Simulation summary

cubic GaP, Hf on the Ga site (Hf_Ga), net charge +1 e by HSE06 (remark: from a small supercell, whose images affect the defect strongly) => Hf–P distance to the 4 nearest P neighbors 2.49 Å, spring constant along the Hf–P axis for each of the 4 nearest P atoms 9.8 eV/Å²